First-principles data

| Crystal | Symmetry | Functional | Remark | Result |
|---|---|---|---|---|
| Ba3CrO5 | I4/mcm, No. 140 | HSE06 hybrid DFT | - | largest unsigned sphere-projected magnetic moment among chromium sites 1.51 Bohr magnetons |
| Sc2V4O9 | P2/c, No. 13 | HSE06 hybrid DFT | - | largest unsigned sphere-projected magnetic moment among vanadium sites 1.52 Bohr magnetons |
| K2NiF5 | P4/mmm | HSE06 hybrid DFT | - | largest unsigned sphere-projected magnetic moment among nickel sites 0.85 Bohr magnetons |
| (NH4)3KCu2Cl8·4H2O | P-4, No. 81 | HSE06 hybrid DFT | - | largest unsigned sphere-projected magnetic moment among copper sites 0.74 Bohr magnetons |
| K2MnSn3O8 | R3m, No. 160 | HSE06 hybrid DFT | - | largest unsigned sphere-projected magnetic moment among manganese sites 4.18 Bohr magnetons |
| Co6OF11 | Amm2, No. 38 | HSE06 hybrid DFT | - | largest unsigned sphere-projected magnetic moment among cobalt sites 2.86 Bohr magnetons; largest unsigned sphere-projected magnetic moment among oxygen sites 0.38 Bohr magnetons |
| FeHf(SO4)3 | Cc, No. 9 | HSE06 hybrid DFT | - | largest unsigned sphere-projected magnetic moment among iron sites 3.51 Bohr magnetons |
| Li2VO2F2 | Cm, No. 8 | HSE06 hybrid DFT | - | largest unsigned sphere-projected magnetic moment among vanadium sites 1.50 Bohr magnetons |
| BaBiTeO6 | P312 | HSE06 hybrid DFT | - | largest unsigned sphere-projected magnetic moment among bismuth sites 0.14 Bohr magnetons; largest unsigned sphere-projected magnetic moment among oxygen sites 0.13 Bohr magnetons |
| SrLaMnTiO6 | Pc | HSE06 hybrid DFT | - | largest unsigned sphere-projected magnetic moment among manganese sites 3.27 Bohr magnetons |
| NiMn3O8 | R-3m | HSE06 hybrid DFT | - | largest unsigned sphere-projected magnetic moment among manganese sites 2.69 Bohr magnetons |
| CsCo2ScCl8 | C2/m, No. 12 | HSE06 hybrid DFT | - | largest unsigned sphere-projected magnetic moment among cobalt sites 2.58 Bohr magnetons |
| Li4CuO3 | Cc, No. 9 | HSE06 hybrid DFT | - | largest unsigned sphere-projected magnetic moment among copper sites 0.65 Bohr magnetons; largest unsigned sphere-projected magnetic moment among oxygen sites 0.13 Bohr magnetons |
| Mn5Si2O10 | P2_1/c, No. 14 | HSE06 hybrid DFT | - | largest unsigned sphere-projected magnetic moment among manganese sites 4.20 Bohr magnetons |
| CdCo(AsO4)(OH) | Pnma | HSE06 hybrid DFT | - | largest unsigned sphere-projected magnetic moment among cobalt sites 2.59 Bohr magnetons |
| Er2Cu(SO4)2(TeO3)2 | P-1, No. 2 | HSE06 hybrid DFT | 4f moments left out | largest unsigned sphere-projected magnetic moment among copper sites 0.76 Bohr magnetons |
| Cs2CuPdO4 | Amm2 | HSE06 hybrid DFT | - | largest unsigned sphere-projected magnetic moment among palladium sites 0.43 Bohr magnetons; largest unsigned sphere-projected magnetic moment among oxygen sites 0.23 Bohr magnetons |
| MnAuO3 | P2_1/m, No. 11 | HSE06 hybrid DFT | - | largest unsigned sphere-projected magnetic moment among manganese sites 3.29 Bohr magnetons |
| RbNiPaTe3 | P21/m | HSE06 hybrid DFT | - | largest unsigned sphere-projected magnetic moment among nickel sites 0.87 Bohr magnetons; largest unsigned sphere-projected magnetic moment among protactinium sites 0.73 Bohr magnetons |
| RbTlCoO3 | P-1, No. 2 | HSE06 hybrid DFT | - | largest unsigned sphere-projected magnetic moment among cobalt sites 2.46 Bohr magnetons |
| Zn2MnNbO6 | P1, No. 1 | HSE06 hybrid DFT | - | largest unsigned sphere-projected magnetic moment among manganese sites 3.31 Bohr magnetons |
| CsPtWO6 | Imma, No. 74 | HSE06 hybrid DFT | - | largest unsigned sphere-projected magnetic moment among oxygen sites 0.56 Bohr magnetons; largest unsigned sphere-projected magnetic moment among platinum sites 0.33 Bohr magnetons |
| Fr2VTeSe2 | C2/m, No. 12 | HSE06 hybrid DFT | - | largest unsigned sphere-projected magnetic moment among vanadium sites 0.82 Bohr magnetons |
| Sm2Co(SO4)2(TeO3)2 | P-1, No. 2 | HSE06 hybrid DFT | 4f moments left out | largest unsigned sphere-projected magnetic moment among cobalt sites 2.63 Bohr magnetons |
| C6H12Cl2CuN4O4 | P21/c | HSE06 hybrid DFT | - | largest unsigned sphere-projected magnetic moment among copper sites 0.78 Bohr magnetons |
| Ba3HfRu2O9 | P6_3/mmc, No. 194 | HSE06 hybrid DFT | - | largest unsigned sphere-projected magnetic moment among ruthenium sites 1.33 Bohr magnetons; largest unsigned sphere-projected magnetic moment among oxygen sites 0.11 Bohr magnetons |
| Rb3KHg2F9 | P-3m1, No. 164 | HSE06 hybrid DFT | - | largest unsigned sphere-projected magnetic moment among mercury sites 0.17 Bohr magnetons; largest unsigned sphere-projected magnetic moment among fluorine sites 0.12 Bohr magnetons |
| PbCdMnF6 | P-31c, No. 163 | HSE06 hybrid DFT | - | largest unsigned sphere-projected magnetic moment among manganese sites 4.28 Bohr magnetons |
| NiAsSe | P2_1/c, No. 14 | HSE06 hybrid DFT | - | largest unsigned sphere-projected magnetic moment among nickel sites 1.02 Bohr magnetons |
| FeInO2Cl2 | Pmm2, No. 25 | HSE06 hybrid DFT | - | largest unsigned sphere-projected magnetic moment among iron sites 4.00 Bohr magnetons |
| Pb2Cu(PO4)2 | C2/m, No. 12 | HSE06 hybrid DFT | - | largest unsigned sphere-projected magnetic moment among copper sites 0.76 Bohr magnetons |
| AgS2O6Cl2 | P-1, No. 2 | HSE06 hybrid DFT | - | largest unsigned sphere-projected magnetic moment among silver sites 0.58 Bohr magnetons |